Computed values

Crystal & Space group & Case & Method & Remark & Surface energy [J/m²] \\
\hline
Fe3Ni6Zn & P21/m & (101) surface & r2SCAN & - & 2.35 \\
SrZrO$_{3}$ (strontium zirconium oxide) & Cmcm, No. 63 & (001)-oriented surface & r2SCAN & - & 1.21 \\
SrP$_{2}$ (strontium phosphide) & P2$_{1}$/c, No. 14 & (11$\bar{1}$)-oriented surface & r2SCAN & - & 0.68 \\
Tl$_{9}$HoTe$_{6}$ (thallium holmium telluride) & I4/m, No. 87 & (114)-oriented surface & r2SCAN+rVV10 & perhaps lowered by a distortion & 0.35 \\
Mg-Au-In compound MgAuIn & P$\bar{6}$2m, No. 189 & (30$\bar{3}$2)-oriented surface & r2SCAN+rVV10 & - & 0.91 \\
La-Sn-Bi compound La$_{8}$Sn$_{5}$Bi & I$\bar{4}$, No. 82 & (103)-oriented surface & r2SCAN+rVV10 & - & 1.05 \\
In$_{3}$GaSb$_{4}$ (indium gallium antimonide) & P$\bar{4}$3m, No. 215 & (210)-oriented surface & r2SCAN+rVV10 & - & 0.70 \\
eta-Mn$_{3}$N$_{2}$ & - & (110)-oriented surface & r2SCAN & - & 1.01 \\
LuHfN$_{2}$ (lutetium hafnium nitride) & R$\bar{3}$m, No. 166 & (10$\bar{1}$4)-oriented surface & r2SCAN & - & 1.53 \\
LiZrSb & P4/nmm & (111) surface & r2SCAN & - & 0.83 \\
Fe$_{4}$Si (iron silicide) & I4/m, No. 87 & (100)-oriented surface & r2SCAN & - & 2.16 \\
Mg-Ni-Ir compound MgNiIr & Imma, No. 74 & (100)-oriented surface & r2SCAN+rVV10 & - & 2.20 \\
Sm$_{2}$RhGe$_{3}$ (samarium rhodium germanide) & P6$_{3}$/mmc, No. 194 & (11$\bar{2}$1)-oriented surface & r2SCAN & - & 1.25 \\
lithium aluminum selenide (LiAlSe2) & I-42d, tetragonal & (101) surface plane & r2SCAN+rVV10 & - & 0.66 \\
Ca-Al compound Ca$_{13}$Al$_{14}$ & C2/m, No. 12 & (11$\bar{2}$)-oriented surface & r2SCAN & - & 0.82 \\
GeSc$_{5}$Te$_{4}$ & I4/m, No. 87 & (001)-oriented surface & r2SCAN+rVV10 & - & 0.59 \\
CCa$_{4}$N$_{4}$ & Pnma, No. 62 & (102)-oriented surface & r2SCAN & - & 0.92 \\
WC-type NV & - & (20$\bar{2}$1)-oriented surface & PBEsol & - & 3.35 \\
GeMgNiO$_{4}$ & Imma, No. 74 & (110)-oriented surface & r2SCAN+U & - & 1.87 \\
AsGe$_{4}$P$_{15}$Si$_{4}$Zn$_{8}$ & P1, No. 1 & (1$\bar{3}$1)-oriented surface & r2SCAN & - & 0.95 \\
SrPb$_{7}$Ti$_{12}$O$_{32}$ (strontium lead titanium oxide) & Cm, No. 8 & (010)-oriented surface & r2SCAN+rVV10 & - & 1.22 \\
LuScTa$_{2}$O$_{8}$ (lutetium scandium tantalum oxide) & P2, No. 3 & (100)-oriented surface & r2SCAN & perhaps lowered by a distortion & 1.83 \\
Ta2Nb3B6 & Cmmm & (151) surface & r2SCAN & - & 3.17 \\
Mn-Pd compound Mn$_{3}$Pd$_{7}$ & C2/m, No. 12 & (31$\bar{1}$)-oriented surface & r2SCAN & - & 1.76 \\